Calculated properties

| Crystal | Case | Theory | Remark | IR band intensity per simulation cell (electric field along the surface normal) [km/mol] |
|---|---|---|---|---|
| Si(100)-(2×1) with the dangling bond of each dimer atom saturated by H | band of the antisymmetric C-H stretch of CH3 bonded to N (the lower in wavenumber of 2 such; 5 modes per cell) at the reacting site after the step Si-H* + HfCp(NMe2)3 → Si-Hf(C5H5)(NMe2)2* + HNMe2, cell covering 1.2 square nanometres | r2SCAN+rVV10 | not checked against measurements; this method's intensities are noisy on Si and Ge, and weak ones by twofold or more; the product may have lower forms | 38 |
| α-cristobalite SiO2(101) surface with 4.9 single silanol groups per nm² | band of the bend of OH bonded to Si (2 modes per cell) at the reacting site before the step O-HfCl3* + H2O → O-HfCl2(OH)* + HCl (earlier: HfCl4 binds at O-H and loses Cl as HCl), cell covering 1.6 square nanometres | PBEsol | not checked against measurements; less sure, as it couples to atoms that were held | 72 |